DFT results

We ran TASK on an N dangling bond (backed by two Si) with added F near the interface of Si3N4 on the polar faces of Al0.25Ga0.75N (1.8 Å into the amorphous Si3N4 from interface 2, the N face, (000-1), of Al0.25Ga0.75N against Si3N4) (remark: one site in one model; shallow levels aren't counted; a lower structure may be missing; the passivant doesn't stay bonded at the defect; the defect moves or rebonds away from this site; a nearby site is lower; a lower state of another sort isn't counted; the carrier is trapped on other atoms nearby) and found that its stable charge with the Fermi level at the VBM of Al0.25Ga0.75N is 1 e and its stable charge with the Fermi level at the CBM of Al0.25Ga0.75N is -2 e.

We ran HISS on V_O near the interfaces of SiO2 on polar-terminated Al0.25Ga0.75N (a-SiO2, 1.4 Å from interface 1 on metal-polar Al0.25Ga0.75N(0001), 1 Ga + 2 Si nearest neighbours) (remark: one site in one model; shallow levels aren't counted; includes a wider rearrangement of the stack) and found that its stable charge with the Fermi level at the VBM of Al0.25Ga0.75N is 2 e and its stable charge with the Fermi level at the CBM of Al0.25Ga0.75N is -2 e.

We ran hybrid DFT (HSE06) on missing N atom near the interface of an Al2O3 film on Al0.25Ga0.75N(0001) (d = 1.5 Å into Al0.25Ga0.75N, interface 1: Ga-polar Al0.25Ga0.75N(0001)/Al2O3) (remark: one site in one model; shallow levels aren't counted; the defect moves or rebonds away from this site; a lower state of another sort isn't counted) and found that its stable charge with the Fermi level at the VBM of Al0.25Ga0.75N is 3 e and its stable charge with the Fermi level at the CBM of Al0.25Ga0.75N is 1 e.